Simulation summary

formula & space group & theory & result \\
\hline
TaNbCSe$_2$ & P3m1 & HSE06+D3(BJ) & C$_{33}$ 126.8 GPa; C$_{44}$ 44.34 GPa; ν (Hill average) 0.192 \\
AgCuZnSiTe$_4$ & I-4 & GGA-PBEsol & C$_{33}$ 72.99 GPa; C$_{44}$ 28.95 GPa; ω$_{max}$(Γ) of the simulation cell 321.8 cm^-1; ν (Hill average) 0.325; longitudinal acoustic velocity (polycrystalline average) 3.775 km s⁻¹; transverse acoustic velocity v$_T$ in polycrystalline form 1.924 km s⁻¹ \\
TiNi$_2$Si$_2$ & I4/mmm & HSE & C$_{33}$ 313.2 GPa; C$_{44}$ 78.50 GPa; ν (Hill average) 0.347; longitudinal acoustic velocity (polycrystalline average) 6.763 km s⁻¹; transverse acoustic velocity v$_T$ in polycrystalline form 3.272 km s⁻¹; θ$_D$ from elastic constants 470.1 K \\
NaGaSn & P6$_3$/mmc & GGA-PBEsol & C$_{33}$ 19.86 GPa; C$_{44}$ 8.27 GPa; ν (Hill average) 0.223; longitudinal acoustic velocity (polycrystalline average) 3.393 km s⁻¹; transverse acoustic velocity v$_T$ in polycrystalline form 2.026 km s⁻¹; θ$_D$ from elastic constants 222.3 K \\
Pt5Cu4 & I4/mmm & GGA-PBEsol & C$_{33}$ 272.9 GPa; C$_{44}$ 94.29 GPa; ν (Hill average) 0.369; longitudinal acoustic velocity (polycrystalline average) 4.377 km s⁻¹; transverse acoustic velocity v$_T$ in polycrystalline form 1.993 km s⁻¹; θ$_D$ from elastic constants 280.5 K \\
MoNb4CN4 & P3m1 & GGA-PBEsol & C$_{33}$ 784.5 GPa; C$_{44}$ 200.7 GPa; ν (Hill average) 0.237; longitudinal acoustic velocity (polycrystalline average) 8.594 km s⁻¹; transverse acoustic velocity v$_T$ in polycrystalline form 5.047 km s⁻¹; θ$_D$ from elastic constants 758.0 K \\
NaLaHf$_2$O$_6$ & R3 & GGA-PBEsol & C$_{33}$ 191.3 GPa; C$_{44}$ 68.34 GPa; ν (Hill average) 0.288; longitudinal acoustic velocity (polycrystalline average) 5.601 km s⁻¹; transverse acoustic velocity v$_T$ in polycrystalline form 3.057 km s⁻¹; θ$_D$ from elastic constants 429.5 K \\
TaNbW$_4$Mo$_2$ & P-4m2 & GGA-PBEsol & C$_{33}$ 489.4 GPa; C$_{44}$ 106.9 GPa; ν (Hill average) 0.306; longitudinal acoustic velocity (polycrystalline average) 5.352 km s⁻¹; transverse acoustic velocity v$_T$ in polycrystalline form 2.829 km s⁻¹; θ$_D$ from elastic constants 373.8 K \\
Ga$_2$TeSe & R3m & optB88-vdW & C$_{33}$ 41.90 GPa; C$_{44}$ 12.67 GPa; ν (Hill average) 0.259 \\
potassium metagallate & P6$_3$/mmc & LDA & C$_{33}$ 257.5 GPa; C$_{44}$ 55.80 GPa; ν (Hill average) 0.281; longitudinal acoustic velocity (polycrystalline average) 6.656 km s⁻¹; transverse acoustic velocity v$_T$ in polycrystalline form 3.674 km s⁻¹; θ$_D$ from elastic constants 537.4 K \\
Nb3IrPt2 & P4/mmm & GGA-PBEsol & C$_{33}$ 468.4 GPa; C$_{44}$ 160.1 GPa; ν (Hill average) 0.291; longitudinal acoustic velocity (polycrystalline average) 5.360 km s⁻¹; transverse acoustic velocity v$_T$ in polycrystalline form 2.911 km s⁻¹; θ$_D$ from elastic constants 385.8 K \\
Cs5CuO2Te & P4/mmm & GGA-PBEsol & C$_{33}$ 38.10 GPa; C$_{44}$ 4.76 GPa; ν (Hill average) 0.339; longitudinal acoustic velocity (polycrystalline average) 2.580 km s⁻¹; transverse acoustic velocity v$_T$ in polycrystalline form 1.275 km s⁻¹; θ$_D$ from elastic constants 128.8 K \\
Ca$_2$Y$_4$SO$_7$ & R3m & GGA-PBEsol & C$_{33}$ 181.2 GPa; C$_{44}$ 29.17 GPa; ν (Hill average) 0.344; longitudinal acoustic velocity (polycrystalline average) 6.011 km s⁻¹; transverse acoustic velocity v$_T$ in polycrystalline form 2.933 km s⁻¹; θ$_D$ from elastic constants 386.1 K \\
Co2ZrGe2 & I4/mmm & LDA & C$_{33}$ 310.0 GPa; C$_{44}$ 97.34 GPa; ν (Hill average) 0.286; longitudinal acoustic velocity (polycrystalline average) 6.041 km s⁻¹; transverse acoustic velocity v$_T$ in polycrystalline form 3.305 km s⁻¹; θ$_D$ from elastic constants 458.3 K \\
ZrAg$_5$O$_3$ & P31m & r²SCAN & C$_{33}$ 151.7 GPa; C$_{44}$ 5.25 GPa; ν (Hill average) 0.435 \\
TiMoCAs & P6$_3$mc & GGA-PBEsol & C$_{33}$ 315.9 GPa; C$_{44}$ 169.8 GPa; ν (Hill average) 0.263; longitudinal acoustic velocity (polycrystalline average) 7.045 km s⁻¹; transverse acoustic velocity v$_T$ in polycrystalline form 3.994 km s⁻¹; θ$_D$ from elastic constants 564.0 K \\
SrCaCu$_2$Si$_2$ & P4mm & GGA-PBEsol & C$_{33}$ 58.40 GPa; C$_{44}$ 35.18 GPa; direction-averaged Drude plasma frequency 4.210 eV; intraband plasma frequency ω$_p$ (E ∥ ab) 4.965 eV; ω$_p$ ∥ c 1.968 eV; direction-averaged ρλ 15.74 10⁻¹⁶ Ω m² \\
BaZrPt & P4/nmm & HSE & C$_{33}$ 51.72 GPa; C$_{44}$ 15.10 GPa; ν (Hill average) 0.308; longitudinal acoustic velocity (polycrystalline average) 3.078 km s⁻¹; transverse acoustic velocity v$_T$ in polycrystalline form 1.621 km s⁻¹; θ$_D$ from elastic constants 175.6 K \\
Sr$_2$Au$_3$Si & R-3m & GGA-PBEsol & C$_{33}$ 121.8 GPa; C$_{44}$ 28.70 GPa; ν (Hill average) 0.326; longitudinal acoustic velocity (polycrystalline average) 3.434 km s⁻¹; transverse acoustic velocity v$_T$ in polycrystalline form 1.747 km s⁻¹; θ$_D$ from elastic constants 210.2 K \\
PtPbSbO$_6$ & P312 & GGA-PBEsol & C$_{33}$ 85.08 GPa; C$_{44}$ 50.25 GPa; ν (Hill average) 0.276; longitudinal acoustic velocity (polycrystalline average) 4.362 km s⁻¹; transverse acoustic velocity v$_T$ in polycrystalline form 2.425 km s⁻¹; θ$_D$ from elastic constants 337.7 K \\
ZnTiTa & P4/nmm & GGA-PBEsol & C$_{33}$ 185.3 GPa; C$_{44}$ 59.94 GPa; direction-averaged Drude plasma frequency 4.344 eV; intraband plasma frequency ω$_p$ (E ∥ ab) 4.871 eV; ω$_p$ ∥ c 3.028 eV; direction-averaged ρλ 10.93 10⁻¹⁶ Ω m² \\
Ge3Sb2S6 & R3m & rVV10 & C$_{33}$ 37.62 GPa; C$_{44}$ 20.57 GPa; ν (Hill average) 0.290 \\
KLi$_2$VO$_4$ & I-42m & GGA-PBEsol & C$_{33}$ 70.01 GPa; C$_{44}$ 27.42 GPa; ν (Hill average) 0.277; longitudinal acoustic velocity (polycrystalline average) 5.803 km s⁻¹; transverse acoustic velocity v$_T$ in polycrystalline form 3.223 km s⁻¹; θ$_D$ from elastic constants 462.6 K \\
ZrNbGe$_2$Sb$_2$ & P4mm & GGA-PBEsol & C$_{33}$ 246.9 GPa; C$_{44}$ 91.94 GPa; ν (Hill average) 0.208; longitudinal acoustic velocity (polycrystalline average) 5.442 km s⁻¹; transverse acoustic velocity v$_T$ in polycrystalline form 3.303 km s⁻¹; θ$_D$ from elastic constants 403.1 K \\
CaRuNiSi$_2$ & I-4m2 & GGA-PBEsol & C$_{33}$ 196.2 GPa; C$_{44}$ 81.51 GPa; direction-averaged Drude plasma frequency 4.264 eV; intraband plasma frequency ω$_p$ (E ∥ ab) 3.994 eV; ω$_p$ ∥ c 4.759 eV; direction-averaged ρλ 15.18 10⁻¹⁶ Ω m² \\
NbWS$_3$Te & P3m1 & r²SCAN+D3(BJ) & C$_{33}$ 63.29 GPa; C$_{44}$ 12.04 GPa; ν (Hill average) 0.251 \\
Ta$_2$Mo & P-3m1 & GGA-PBEsol & C$_{33}$ 301.0 GPa; C$_{44}$ 63.51 GPa; direction-averaged Drude plasma frequency 6.997 eV; intraband plasma frequency ω$_p$ (E ∥ ab) 7.104 eV; ω$_p$ ∥ c 6.777 eV; direction-averaged ρλ 6.179 10⁻¹⁶ Ω m² \\
HfSn$_4$S$_3$Se$_7$ & P3m1 & rVV10 & C$_{33}$ 34.74 GPa; C$_{44}$ 9.57 GPa; ν (Hill average) 0.271 \\
Ti4VPd3 & P4/mmm & GGA-PBEsol & C$_{33}$ 187.3 GPa; C$_{44}$ 84.51 GPa; ν (Hill average) 0.385; longitudinal acoustic velocity (polycrystalline average) 5.344 km s⁻¹; transverse acoustic velocity v$_T$ in polycrystalline form 2.313 km s⁻¹; θ$_D$ from elastic constants 315.6 K \\
ScTiN & P-6m2 & HSE12s & C$_{33}$ 295.9 GPa; C$_{44}$ 62.62 GPa; ν (Hill average) 0.224; longitudinal acoustic velocity (polycrystalline average) 7.974 km s⁻¹; transverse acoustic velocity v$_T$ in polycrystalline form 4.758 km s⁻¹; θ$_D$ from elastic constants 655.0 K \\
Ta5Rh & P4/mmm & GGA-PBEsol & C$_{33}$ 308.3 GPa; C$_{44}$ 80.13 GPa; direction-averaged Drude plasma frequency 5.788 eV; intraband plasma frequency ω$_p$ (E ∥ ab) 6.379 eV; ω$_p$ ∥ c 4.373 eV; direction-averaged ρλ 8.758 10⁻¹⁶ Ω m² \\
Zr$_4$CuAg & P4/mmm & GGA-PBEsol & C$_{33}$ 145.4 GPa; C$_{44}$ 68.82 GPa; direction-averaged Drude plasma frequency 3.355 eV; intraband plasma frequency ω$_p$ (E ∥ ab) 3.430 eV; ω$_p$ ∥ c 3.198 eV; direction-averaged ρλ 17.15 10⁻¹⁶ Ω m² \\